{"formula": "Sc6Sb5Se", "sg": "C2/m", "xc": "r2SCAN+D3(BJ)-ATM", "mean atomic volume [Å³/atom]": 24.2}
{"formula": "CuF₃ (copper(III) fluoride)", "sg": "C2/m", "xc": "HSE06+D3", "mean atomic volume [Å³/atom]": 12.5}
{"formula": "MgCdSSe", "sg": "Pm", "xc": "SevenNet-l3i5 (machine-learned potential)", "mean atomic volume [Å³/atom]": 26.5}
{"formula": "V5MnFe4", "sg": "P4/mmm", "xc": "DFT-PBEsol", "mean atomic volume [Å³/atom]": 11.4}
{"formula": "intermetallic TiAu₄", "sg": "I4/m", "xc": "SevenNet-l3i5 (machine-learned potential)", "mean atomic volume [Å³/atom]": 17.5}
{"formula": "Sc4Bi4TeSe3", "sg": "I4mm", "xc": "DFT-PBEsol", "mean atomic volume [Å³/atom]": 24.8}
{"formula": "lanthanum lead iodide La₂PbI₂", "sg": "R-3m", "xc": "HSE06+D3", "mean atomic volume [Å³/atom]": 41.0}
{"formula": "TlHfSe2Cl", "sg": "P21/m", "xc": "hybrid DFT (HSE06)", "mean atomic volume [Å³/atom]": 29.7}